Calculated properties

| formula | space group | system | method | remark | electron work function [eV] |
|---|---|---|---|---|---|
| monoclinic Co-Ni-Cu compound CoNiCu4(0 1 0) surface | Cm, no. 8 | thickness t = 7.4 Å | hybrid DFT (HSE06) | doubtful | 4.2 |